Computed values

compound  space group  method  result
TiCd2O4  Pbam, no. 55  SevenNet-l3i5 (machine-learned potential)  shear modulus (Hill average) 45.68 GPa; Young's modulus (Hill average) 124.1 GPa
Mn7Co2Fe3  P-4m2, no. 115  MACE-MPA-0 (machine-learned potential)  shear modulus (Hill average) 91.97 GPa; Young's modulus (Hill average) 225.0 GPa; elastic constant C11 208.2 GPa; elastic constant C12 109.2 GPa; elastic constant C13 99.57 GPa; elastic constant C33 188.4 GPa
Ge3C  P-4m2  GFN1-xTB (tight binding)  shear modulus (Hill average) 46.71 GPa; Young's modulus (Hill average) 120.5 GPa; elastic constant C11 163.2 GPa; elastic constant C12 57.42 GPa; elastic constant C13 66.85 GPa; elastic constant C33 151.9 GPa
Sb7As  R3m, no. 160  MACE-MPA-0 (machine-learned potential)  shear modulus (Hill average) 14.03 GPa; Young's modulus (Hill average) 37.27 GPa; elastic constant C11 70.33 GPa; elastic constant C12 24.95 GPa; elastic constant C13 26.92 GPa; elastic constant C33 39.45 GPa